- WC-type ZrTe, scandium on the zirconium site, substitution level 1/18: HSE06 density of states N(E) averaged over approximately E<sub>F</sub> ± 0.4 eV 0.177 states/eV per atom
- orthorhombic Ti<sub>4</sub>Al (Imma, No. 74): rev-vdW-DF2 density of states N(E) averaged over approximately E<sub>F</sub> ± 0.2 eV 1.259 states/eV per atom